First-principles data

compound, symmetry, system, method, remark, result
TiWN2, P3m1, "neutral Ti vacancy (site 2 of 2), 32-atom cell", r2SCAN+SOC, -, density of electronic states g(E) within roughly 0.4 eV on either side of the Fermi level 0.480 states/eV per atom
Hf2Zr2VN5, C2/m, "(110) face, 11.9 Å slab", r2SCAN, doubtful, γ_surf 2.78 J m⁻²
NbRuNiAl, F-43m, "(110) face, 8.6 Å slab", HISS, -, density of electronic states g(E) within roughly 0.2 eV on either side of the Fermi level 0.415 states/eV per atom
indium monoantimonide-IV, Cmcm, "point defect Hf_In (site 1 of 2), 1 in every 12 substituted", PET-OMAD-S (machine-learned potential), -, energy of substitution -0.12 eV
ordered LaSe0.5S1.5, Imm2, -, MACE-MPA-0+D3(BJ) (machine-learned potential), -, ΔEf -1.93 eV per atom
YPdAuZn5, C2/m, -, PET-MAD-S 1.6 (machine-learned potential), -, arithmetic mean of the Voigt and Reuss shear moduli 20.40 GPa; VRH-averaged elastic modulus E 56.66 GPa; max. Γ phonon freq. (computed cell) 215.1 cm⁻¹; isotropic Poisson ratio (VRH) 0.389; longitudinal wave velocity of the polycrystalline aggregate 3.606 km/s; transverse wave speed cT in a polycrystalline solid 1.538 km/s
ordered MgPt2Al0.5Ga1.5, Fmm2, -, PBEsol, -, density of electronic states g(E) within roughly 0.4 eV on either side of the Fermi level 0.347 states/eV per atom; mixing energy relative to MgPt2Ga2 and MgPt2Al2 in the Pmmn structure -0.404 meV atom⁻¹
MgFeF4, C2/c, "(001) surface, 7.1 Å film", PBEsol, -, largest single-site spin moment (m_max) 3.424 μ_B
Pt2CuAl, P4/mmm, "point defect Mn_Cu, 1 in every 8 substituted", PBEsol+DMFT, -, largest lasting magnetic moment of any d shell in the paramagnetic regime 3.742 μ_B; largest instantaneous d-shell moment m_inst 3.871 μ_B
NpFe4Al8, I4/mmm, "point defect Si_Al (14-fold site), 12.5% Si-doped", PBEsol, -, cell length a 8.549 Å; cell parameter along the c axis 4.935 Å; avg. dopant–NN distance (14 neighbors) 2.808 Å; volume change per atom -1.705 %
CrAsTe, Pca21, "(100) face, 6.3 Å slab", LDA, -, electron affinity χ 4.78 eV
Pb3Zr2TiO9, Amm2, "neutral point defect V_Pb (site 2 of 2), calculated in a cell of 30 atoms", TPSS, -, computed maximum gap around the Fermi energy 3.059 eV; computed energy separation between the highest filled and lowest empty states 0.000 eV
MgLaZn, P-62m, "(10-10) surface, 12.7 Å film", PBEsol, -, work function Φ 2.88 eV
In4Ga3As4Sb3, Cm, "neutral point defect V_In (next to 3 As and 1 Sb), 42-atom cell, μi = μi(pure element)", PBEsol, doubtful, formation enthalpy 1.19 eV
hcp Ru, P63/mmc, "Ta substituting for Ru, 1 in 36", r2SCAN, -, energy of substitution -0.70 eV
Rh7Ni2, P-31m, "point defect Co_Ni, 1 in every 6 substituted", HSE06, -, energy of substitution -0.13 eV